an index that was given by hand gives Ac2TeSe (R-3m, No. 166) (gap: HSE06, wavelength: 193, period: 100, width: 30, height: 150) (remark: with an index that was given by hand) a wire-grid polarizer extinction ratio at 193 nm of 23.8 dB, a TM transmittance of the wire-grid polarizer at 193 nm of 28 %, a film RI at 193 nm of 1.82 and an Im(ñ) of the film at 193 nm of 1.65.
r2SCAN+U predicts that SrZnFeP2O8 (P-1, No. 2) has an average volume per atom of 12.0 Å³/atom.
r2SCAN+rVV10 gives the (001) surface of NiNa2O2 (Cmc21, No. 36) (NM calculation) (remark: may be polar) a surface energy of 0.84 J m-2.
Boltzmann equation in r2SCAN predicts that Cd3SeS2 (Cc, No. 9) has a maximum-to-minimum directional phonon thermal conductivity ratio at room temperature from the r²SCAN functional of 1.16, a lowest directional κL at room temperature (r2SCAN) of 6.61 W/m·K, a mean relative phonon linewidth at room temperature (r2SCAN) of 1.9 % and an average lattice thermal conductivity at room temperature from the Boltzmann transport equation with r2SCAN of 7.14 W/m·K.
r2SCAN predicts that the (331) surface of SnMnCo2 (Fm-3m, No. 225) has a surface energy of 1.96 J m-2.
r2SCAN predicts that palladium triphosphide (PdP3) (Im-3, No. 204) has an average volume per atom of 17.1 Å³/atom.
derived from AMSET without the carriers' screening of phonons (r2SCAN's bands fitted to HSE06's, with spin-orbit coupling), and from the phonons' Boltzmann equation (r2SCAN+rVV10) gives Zn2SiSe4 (I-4, No. 82) (temperature: 300) a peak p-type ZT at 600 K with the lattice thermal conductivity scaled from 300 K of 0.196.
r2SCAN+rVV10 predicts that Th7Te12 (P-6, No. 174) has a bulk elastic modulus of 75 GPa.
r2SCAN gives the (0001) surface of Sn3Hf5 (P63/mcm, No. 193) a workfunction of 3.42 eV.
r2SCAN gives Sn2RhNiCa2 (Pmc21, No. 26) a formation energy from the elements of -0.61 eV per atom.
r2SCAN gives GdAG (Gd3Al5O12) (Ia-3d, No. 230) an average volume per atom of 11.1 Å³/atom.
anisotropic Eliashberg theory in r2SCAN gives La2Pd2In (P4/mbm) an anisotropic Eliashberg Tc (r2SCAN) of 1.5 K.
r2SCAN+rVV10 predicts that trigonal zirconium molybdate (P-31c, No. 163) has a shear modulus of elasticity of 18 GPa and a Young's modulus E of 46 GPa.
r2SCAN predicts that Cu3LiGe (P21/m, No. 11) has an average volume per atom of 12.2 Å³/atom.
r2SCAN gives the (113) surface of La2Ni4CuSb3 (P-4m2) (no spin) a surface energy of 1.15 J m-2.
Eliashberg theory (on r2SCAN's linear response, with PBEsol's spin-orbit correction) gives MgAc (Pm-3m, No. 221) a λ⟨ω²⟩ of 102.8 meV² and an ω_log (r2SCAN, with any SOC correction) of 8.7 meV.
an independent-particle absorption spectrum (r2SCAN, shifted to HSE06's gap) predicts that SbSiTe3 (R-3, No. 148) has a theoretical maximum solar cell efficiency for a film 50 nm thick of 18.2 % and a calculated absorption onset offset E_onset − Eg of 0.34 eV.
r2SCAN gives AlLa3Te6 (Cmc21, No. 36) a calculated electronic band gap of 1.56 eV.
the RPA on formation and cohesion (on r2SCAN's orbitals) predicts that Sc10Ge3Sb3 (P-62m, No. 189) has a random-phase-approximation (RPA) formation energy of -0.89 eV per atom and a RPA atomization energy per atom of 4.59 eV per atom.
r2SCAN predicts that ZnHf2N (P63/mmc, No. 194) (NM calculation) has a formation energy from the elements of -1.04 eV per atom.
Boltzmann equation in the hybrid HSE06 predicts that ZnCu2GeTe2S2 (C2, No. 5) has a proportion of lattice thermal conductivity due to interband phonon tunnelling at room temperature (Boltzmann transport, HSE06) of 1.60 %, a lattice thermal conductivity anisotropy ratio κ_max/κ_min at room temperature (BTE, HSE06) of 1.10, a min. principal κL (300 K, BTE, HSE06) of 5.04 W/m·K, a HSE06 mean relative line width of the phonon modes at room temperature from the Peierls-Boltzmann equation of 2.39 % and an average lattice thermal conductivity at room temperature (HSE06) of 5.35 W/m·K.
a learned potential, harmonic, on a structure that the potential relaxed and DFT didn't predicts that Cs2LiIr(CN)6 (Fm-3m) has a MLIP-predicted lowest ω_opt(Γ) (< 0 if imaginary) of -64 cm-1, a highest zone-centre mode wavenumber from an ML force field neglecting LO/TO splitting of 2228 cm-1, a phonon ω_min over cell-doubling q (ML potential, < 0 if imaginary) of -62 cm-1, an imaginary soft-mode frequency from an ML potential (most negative value, 0 if none) of -64 cm-1 and a MLIP maximum phonon frequency of 2229 cm-1.
r2SCAN predicts that ilmenite-type zinc metasilicate has a lattice thermal conductivity along the most conductive direction at room temperature (r2SCAN) of 14.60 W/m·K.
r2SCAN, with half a hole predicts that Zn2Rb2O3 (C2/m, No. 12) (element: O, hole: half) has a first-inflection energy of the O 1s absorption edge with half a core electron removed of 531.9 eV, a half-core-hole (HCH) first-peak energy in O K-edge XAS of 536.0 eV, a σ_abs at the first O K-edge peak (0.5 core hole) of 1.325 Mb and an E_peak of the most intense O K-edge NEXAFS feature (0.5 core hole) of 536.0 eV.